Calculated properties

AuOF in R3̄, #148, point defect Liᵢ, equilibrated with the crystal's decomposition phases by r2SCAN with HSE06 band edges (remark: further charges may be stable) → defect formation enthalpy with the Fermi energy at midgap 0.73 eV
Hg₂CdZnS₄ in I4̄2m, #121, point defect Cd_Zn, growth conditions most conducive to defect formation by r2SCAN with HSE06 band edges → defect formation enthalpy with the Fermi energy at midgap 0.08 eV
zincblende ZnS in F4̄3m, #216, (Al_Zn–Al_Zn) defect complex by r²SCAN → metastable trap level E_t − E_v (+2/+1) 2.71 eV, metastable trap level E_t − E_v (+1/0) 2.33 eV
La3Pt4Ga4 in Immm, (011) surface, ending in LaGa over Pt by r²SCAN → electron work function 2.91 eV